crystal	system	method	remark	ICOHP_avg,before of retained Sr–O back bonds for surface Sr that ends up bonded to 3 added Cl [eV]	avg. ICOHP (Sr–O back bonds, intact), after modification, surface Sr bound to 3 added Cl [eV]
tetragonal SrTiO3(001) (SrO termination), clean at the outset, carrying 14.9 adsorbed HCl per nm²	surface unit cell of 1.21 nm²	r2SCAN+rVV10	a lower structure may exist; a rebuilt layer, which a real surface needn't reach; from a provisional projection	-0.62	-0.56